amorphous Si3N4 with 4.3 NH2 and 4.3 NH per nm², C atom (in CH3O3S; bonded to 3 H and S) of reacted MeSO3H (split into CH3O3S (on Si) and H (on N)), coverage 0.86 per nm² | r2SCAN on r2SCAN+rVV10 geometries (remark: one small patch, and a learned potential made the glass; the surface is metastable, as it has a lower form; other products may be lower) | ground-state QTAIM charge of C -0.17 e | QTAIM charge of C in the presence of the core hole, including the hole's charge -1.19 e | number of electrons gained by the adsorbate on core-hole formation from Bader analysis, which overestimates the charge transfer 0.08
Mo(110)-(2×1) with 0.5 ML of O in threefold hollow sites, C atom (bonded to 3 H and N; one of 3 alike) of intact adsorbed NMe3, 0.89 nm⁻² coverage | r2SCAN on r2SCAN+rVV10 geometries | ground-state QTAIM charge of C 0.29 e | QTAIM charge of C in the presence of the core hole, including the hole's charge -0.80 e | number of electrons gained by the adsorbate on core-hole formation from Bader analysis, which overestimates the charge transfer 0.28 | initial-state ΔBE(C 1s) range across like atoms (max − min) 0.34 eV
(2×2)-O_hcp/Ru(0001) at θ_O = 0.25, C atom (in C6H14NSi; bonded to H, N and 2 C; one of 2 alike) of reacted SiH3(NiPr2) (split into C6H14NSi (on O and Ru) and 3 × H (on Ru)), 0.99 nm⁻² coverage | r2SCAN on r2SCAN+rVV10 geometries (remark: other products may be lower) | ground-state QTAIM charge of C 0.41 e | initial-state ΔBE(C 1s) range across like atoms (max − min) 0.23 eV
α-cristobalite SiO2(101) surface with 4.9 single silanol groups per nm², C atom (in C6H16HfN2; bonded to 3 H and N; one of 2 alike) of the adsorbed product of the step O-Hf(NEtMe)3* + H → O-Hf(NEtMe)2* + HNEtMe (earlier: Hf(NEtMe)4 binds at O-H and loses NEtMe as HNEtMe), 0.61 nm⁻² coverage | r2SCAN on r2SCAN+rVV10 geometries (remark: the product may have lower forms) | ground-state QTAIM charge of C 0.37 e | QTAIM charge of C in the presence of the core hole, including the hole's charge -0.75 e | number of electrons gained by the adsorbate on core-hole formation from Bader analysis, which overestimates the charge transfer 0.13
hydroxylated m-HfO2(-111) termination (per nm²: 2.3 terminal OH, 2.3 μ-OH, 2.3 H2O), C atom (in CHO2; bonded to H and 2 O) of reacted HCOOH (split into CHO2 (on Hf) and H (on O)), 0.76 nm⁻² coverage | r2SCAN on r2SCAN+rVV10 geometries (remark: other products may be lower; less sure, as electrons probably drifted into a level that the hole pulls down) | QTAIM charge of C in the presence of the core hole, including the hole's charge 0.52 e | number of electrons gained by the adsorbate on core-hole formation from Bader analysis, which overestimates the charge transfer 0.28
clean Ir(111) surface, C atom (in C8H13Pt; bonded to H and 2 C, and to Ir of the surface; one of 2 alike) of the adsorbed product of the step Pt(MeCp)Me3 → Pt(MeCp)Me2* + Me*, 0.98 nm⁻² coverage | r2SCAN on r2SCAN+rVV10 geometries (remark: the product may have lower forms) | ground-state QTAIM charge of C -0.07 e | QTAIM charge of C in the presence of the core hole, including the hole's charge -1.06 e | number of electrons gained by the adsorbate on core-hole formation from Bader analysis, which overestimates the charge transfer 0.93
Si(100)-(2×1), with one F on each dimer atom, C atom (in CH3; bonded to 3 H, and to Si of the surface) of reacted GaMe3 (split into C2H6Ga (on Si) and CH3 (on Si)), coverage 0.85 per nm² | r2SCAN on r2SCAN+rVV10 geometries (remark: other products may be lower) | ground-state QTAIM charge of C -0.58 e | QTAIM charge of C in the presence of the core hole, including the hole's charge -1.41 e | number of electrons gained by the adsorbate on core-hole formation from Bader analysis, which overestimates the charge transfer 0.24
bare CoSi2(111), ending in a Si-Co-Si trilayer, C atom (bonded to 2 H, C and Al; one of 2 alike) of intact adsorbed AlEt3, coverage 0.91 per nm² | r2SCAN on r2SCAN+rVV10 geometries (remark: at best metastable, as a reacted form is lower) | ground-state QTAIM charge of C -0.61 e | QTAIM charge of C in the presence of the core hole, including the hole's charge -1.29 e | number of electrons gained by the adsorbate on core-hole formation from Bader analysis, which overestimates the charge transfer 0.41